Computed values

formula & space group & case & method & electronic DOS in a window of about ±0.2 eV centered on the Fermi energy [states/eV per atom] & strain energy per atom [meV per atom] & half-trace of the in-plane stress tensor (compression negative) [GPa] \\
\hline
Ta$_{3}$NbRh$_{4}$In$_{2}$ & Amm2 & +1.6% equibiaxial strain in (010), other strain components zero & r²SCAN & 0.703 & 10.17 & 5.753 \\